Simulation summary

crystal	symmetry	case	functional	result
wurtzite AlN	P6_3mc, no. 186	Mn incorporated on the Al sublattice, charge +2, spin 1, about C3v symmetry, nucleus: Al with 4 N at 1.86 to 2.00 Å, 3.1 Å from the atom with the most spin, mean of 3 alike	DD-PBE0 on HSE06 geometries	quadrupole coupling eQVzz/h of ²⁷Al 11.2 MHz; net spin on the atom (in its Voronoi cell) 0.006 electrons
corundum (Al2O3)	-	Hf incorporated on the Al sublattice adjacent to Hf incorporated on the Al sublattice, charge +1, spin 1/2, about D3 symmetry, nucleus: Al with 6 O at 1.84 to 1.97 Å, 3.27 Å from the atom with the most spin, mean of 6 alike	HSE	quadrupole coupling eQVzz/h of ²⁷Al 2.29 MHz; field-gradient asymmetry η 0.30; net spin on the atom (in its Voronoi cell) 0.000 electrons